formula & space group & case & theory & remark & result \\
\hline
α-cristobalite SiO2(101) with 4.9 single silanols per nm² & - & band of the bend of OH bonded to Hf and Si (one mode per cell) at the reacting site before the step O-Hf(OMe)3* + H2O → O-Hf(OH)(OMe)2* + MeOH (earlier: Hf(OMe)4 monomer binds at O-H and loses OMe as MeOH), 1.6 nm² cell & DFT-PBEsol & such values missed their lab check in r2SCAN+rVV10 & harmonic normal-mode frequency 913 1/cm \\
amorphous InGaZnO$_4$ with a surface OH density of 6.9 nm⁻² & - & band of the Al-Cl stretch of Cl bonded to Al (one mode per cell) at the reacting site before the step O-AlCl2* + H2O → O-AlCl(OH)* + HCl (earlier: AlCl3 monomer binds at O-H and loses Cl as HCl), 1.2 nm² cell & r2SCAN+rVV10 & such values missed their lab check in r2SCAN+rVV10; one small patch, and a learned potential made the glass & harmonic normal-mode frequency 538 1/cm; harmonic wavenumber with deuterium substituted for hydrogen 534 1/cm \\
Ge(100)-p(2×2) (clean, buckled dimers) & - & band of the symmetric N-C stretch of CH3 bonded to N (the higher in wavenumber of 2 such; 3 modes per cell) at the reacting site after the step Hf(NMe2)4 → Hf(NMe2)3* + NMe2*, 1.3 nm² cell & r2SCAN+rVV10 & the product may have lower forms & intensity-weighted mean harmonic frequency 956 1/cm; harmonic wavenumber with deuterium substituted for hydrogen 827 1/cm \\
bare Mo(110) & - & band of the bend of CH bonded to two C and Mo (mixed with the C-C stretch of CH bonded to two C and Mo; the higher in wavenumber of 2 such; one mode per cell) at the reacting site after the step RuCp2 → Ru(C5H5)* + C5H5*, 1.1 nm² cell & DFT-PBEsol & such values missed their lab check in r2SCAN+rVV10; the product may have lower forms & harmonic normal-mode frequency 1302 1/cm \\
bare Ru(0001) & - & band of the symmetric Ru-C stretch of C bonded to two C and three Ru (mixed with the Ru-C stretch of CH bonded to two C and Ru; one mode per cell) at the reacting site after the step C5H5* → C5H4* + H* (earlier: Cp is adsorbed alone), 1.0 nm² cell & DFT-PBEsol & such values missed their lab check in r2SCAN+rVV10; the product may have lower forms & harmonic normal-mode frequency 416 1/cm \\
OH-terminated α-Al$_2$O$_3$(1$\bar{1}$02) with 4.1 terminal OH nm⁻² and 4.1 bridging OH nm⁻² & - & gain peak (mostly the O-H stretch of hydrogen-bonded OH bonded to three Al; the 3rd highest in wavenumber of 3 such) in the infrared difference spectrum (after less before, reacting groups only, field normal to the surface, 20 cm-1 line width) of the step O-H* + SiMe3(NMe2) → O-SiMe3* + HNMe2, 1.2 nm² cell & r2SCAN+rVV10 & such values missed their lab check in r2SCAN+rVV10; the product may have lower forms & harmonic normal-mode frequency 2812 1/cm \\
hydroxylated m-HfO$_2$($\bar{1}$11) with 2.3 terminal and 2.3 bridging OH groups per nm² & - & band of the Hf-O stretch of OH bonded to Al and Hf (one mode per cell) at the reacting site after the step O-H* + AlMe3 → O-AlMe2* + CH4, 1.3 nm² cell & DFT-PBEsol & such values missed their lab check in r2SCAN+rVV10; the product may have lower forms; less sure, as it couples to atoms that were held & harmonic normal-mode frequency 403 1/cm \\
amorphous Si3N4 with 4.3 F and 4.3 NH per nm² & - & band of the Si-N stretch of NH bonded to two Si (mixed with the Si-F stretch of F bonded to Si; one mode per cell), 1.2 nm² cell & r2SCAN+rVV10 & such values missed their lab check in r2SCAN+rVV10; one small patch, and a learned potential made the glass & harmonic normal-mode frequency 933 1/cm \\
HZO & Pc & H-W pair ($\mathrm{H_{i}}$–$\mathrm{W_{Hf}}$), polar orthorhombic phase, Hf and Zr in alternate (001) planes, charge -2, C1 symmetry, local vibrational mode: the 3rd highest of 3 & RPBE at r2SCAN's lattice & may lie within the host's longitudinal optical band & mode frequency (harmonic) 770 1/cm \\
Si(111), with one OH on each top Si atom & - & band of the Si-O stretch of OH bonded to Si (one mode per cell), 1.2 nm² cell & rev-vdW-DF2 & an idealized termination & harmonic normal-mode frequency 822 1/cm \\